We ran r2SCAN+rVV10 on a free-standing (100) film of 6 cation layers cut from antipolar orthorhombic (Pbca) ZrO2 (indexed on a 10.1 × 5.3 × 5.1 Å cell, with 1 NH3 taken up on each face per 27 Å² cell) (remark: not checked against measurements) and found that its effective coordination number in cation layer 1 from the surface, averaged over both faces is 6.0, its effective coordination number in cation layer 2 from the surface, averaged over both faces is 6.8 and its effective coordination number in cation layer 3 from the surface, averaged over both faces is 6.9.